First-principles data

crystal  space group  system  theory  remark  result
rutile ruthenium dioxide  -  -1.5% biaxial strain in the (001) plane  GFN1-xTB (tight binding)  -  energy relative to the unstrained cell 4.018 meV/atom; mean in-plane stress, positive in tension -4.734 GPa
intermetallic Ba2SrMg2Bi4  C2/m  -  r2SCAN meta-GGA  -  density 6.366 g/cm³; mean distance to the nearest neighbour 3.165 Å; lattice constant a 17.98 Å; lattice constant b 4.975 Å; lattice constant c 7.795 Å; β of the conventional cell 111.1 °
MgSn2BiAs  Cmc21  -  DFT (PBEsol)  -  mean distance from Bi to its 6 nearest neighbours 3.124 Å
Ba2CuAgCd2S5  Cm  +0.75% biaxial strain in the (001) plane  WC  -  calculated smallest direct gap 0.987 eV
Mg2ZnHg3Se3Te3  Cm  -  r2SCAN meta-GGA  -  volume 30.3 Å³ per atom
barium indium germanide BaInGe  P3m1  -  DFT (PBEsol)  -  formation energy -0.52 eV per atom
Pt3Se2S6  P1  -  LAK  doubtful: it includes the strain energy of another functional's geometry  energy of mixing from Pt3Se8 and Pt3S8 in the R-3 structure 17.01 meV/atom
gallium aluminum nitride GaAlN2  P4/nmm  -0.8% biaxial strain in the (001) plane  DFT-LDA  -  volume 8.6 Å³ per atom
potassium lithium indium selenide KLiIn2Se4  I-4  -  PET-OMat-S (machine-learned potential)  doubtful: it relaxed to a cell whose proportions differ from the given one's by over 8%  shear modulus (Hill average) 6.67 GPa; Young's modulus (Hill average) 18.23 GPa; elastic constant C11 40.05 GPa; elastic constant C12 20.33 GPa; elastic constant C13 20.89 GPa; elastic constant C33 20.40 GPa
sodium molybdenum aluminum fluoride NaMoAl2F6  Fm-3m  -  HSE06 hybrid DFT  -  calculated band gap 2.31 eV
HfSi3C4  P-4m2  -  DFT (PBEsol)  without LO-TO splitting  highest zone-center phonon frequency 845 cm⁻¹
indium aluminum antimonide In3AlSb4  Pm  -  PET-OMat-S+D3(BJ) (machine-learned potential)  -  lowest optical phonon at the zone centre (negative if imaginary) 26.10 cm⁻¹
TiMoSSe3  P3m1  -  PBEsol+DMFT  -  calculated band gap 0.00 eV
CuInS2  C2/m  -  AFQMC  -  cohesive energy 3.628 eV/atom
CuGa2AsSe2  I-4m2  -  r2SCAN meta-GGA  without LO-TO splitting  highest zone-center phonon frequency 269 cm⁻¹
Cu2ZnGeSe3Te  Cm  -  PET-MAD-S 1.6 (machine-learned potential)  -  volume 23.1 Å³ per atom